DFT results

DFT (PBEsol) run on rhombohedral Bi3 In3 S1 Se7 [R3m] finished: average DOS within approximately ±0.4 eV of the Fermi level = 0.247 states/eV per atom